## amorphous molybdenum-tungsten-boron (52 at.% Mo, 33 at.% W and 15 at.% B)
r2SCAN meta-GGA results
remark: a learned potential made the glass; this method failed its lab check
total thermal conductivity (T = 600 K): 11.9 W/(m K)

## amorphous Mo41B40W19
r2SCAN meta-GGA results
remark: a learned potential made the glass; this method failed its lab check
total thermal conductivity (T = 100 K): 2.00 W/(m K)
total thermal conductivity (T = 150 K): 2.90 W/(m K)
total thermal conductivity (T = 200 K): 3.76 W/(m K)
total thermal conductivity (T = 250 K): 4.61 W/(m K)
total thermal conductivity (T = 400 K): 7.10 W/(m K)
total thermal conductivity (T = 500 K): 8.75 W/(m K)

## amorphous tantalum-titanium-niobium-boron (39 at.% Ta, 29 at.% Ti, 8 at.% Nb and 24 at.% B)
r2SCAN meta-GGA results
remark: a learned potential made the glass; this method failed its lab check
total thermal conductivity (T = 100 K): 1.76 W/(m K)
total thermal conductivity (T = 150 K): 2.51 W/(m K)
total thermal conductivity (T = 200 K): 3.23 W/(m K)
total thermal conductivity (T = 250 K): 3.93 W/(m K)
total thermal conductivity (T = 400 K): 6.05 W/(m K)
total thermal conductivity (T = 500 K): 7.49 W/(m K)

## amorphous zirconium-copper-nickel-aluminum-titanium (52.5 at.% Zr, 17.9 at.% Cu, 14.6 at.% Ni, 10 at.% Al and 5 at.% Ti)
r2SCAN meta-GGA results
remark: a learned potential made the glass; this method failed its lab check
total thermal conductivity (T = 600 K): 9.10 W/(m K)

## melt-quenched amorphous tantalum-nitrogen (71 at.% Ta and 29 at.% N)
r2SCAN meta-GGA results
remark: a learned potential made the glass; some cells are partly ordered; this method failed its lab check
total thermal conductivity (T = 600 K): 7.71 W/(m K)

## amorphous Mo58Ti16Al14Nb12
r2SCAN meta-GGA results
remark: a learned potential made the glass; some cells are partly ordered; this method failed its lab check
total thermal conductivity (T = 600 K): 12.0 W/(m K)

## amorphous zirconium-platinum-phosphorus (50 at.% Zr, 35 at.% Pt and 15 at.% P)
r2SCAN meta-GGA results
remark: a learned potential made the glass; this method failed its lab check
total thermal conductivity (T = 100 K): 1.43 W/(m K)
total thermal conductivity (T = 150 K): 2.02 W/(m K)
total thermal conductivity (T = 200 K): 2.59 W/(m K)
total thermal conductivity (T = 250 K): 3.16 W/(m K)
total thermal conductivity (T = 400 K): 4.86 W/(m K)
total thermal conductivity (T = 500 K): 6.01 W/(m K)

## amorphous zirconium-aluminum-nickel (55 at.% Zr, 27 at.% Al and 18 at.% Ni)
r2SCAN meta-GGA results
remark: a learned potential made the glass; this method failed its lab check
total thermal conductivity (T = 100 K): 1.73 W/(m K)
total thermal conductivity (T = 150 K): 2.44 W/(m K)
total thermal conductivity (T = 200 K): 3.12 W/(m K)
total thermal conductivity (T = 250 K): 3.79 W/(m K)
total thermal conductivity (T = 400 K): 5.82 W/(m K)
total thermal conductivity (T = 500 K): 7.19 W/(m K)

## amorphous zirconium-gold-copper (71 at.% Zr, 19 at.% Au and 10 at.% Cu)
r2SCAN meta-GGA results
remark: a learned potential made the glass; this method failed its lab check
total thermal conductivity (T = 600 K): 9.29 W/(m K)

## amorphous molybdenum-titanium-niobium-phosphorus (58 at.% Mo, 16 at.% Ti, 12 at.% Nb and 14 at.% P)
r2SCAN meta-GGA results
remark: a learned potential made the glass; this method failed its lab check
total thermal conductivity (T = 600 K): 11.2 W/(m K)

## amorphous titanium-zirconium-copper (70 at.% Ti, 22 at.% Zr and 8 at.% Cu)
r2SCAN meta-GGA results
remark: a learned potential made the glass; this method failed its lab check
total thermal conductivity (T = 600 K): 8.96 W/(m K)

## amorphous nickel-niobium (57.5 at.% Ni and 42.5 at.% Nb)
r2SCAN meta-GGA results
remark: a learned potential made the glass; this method failed its lab check
total thermal conductivity (T = 600 K): 10.9 W/(m K)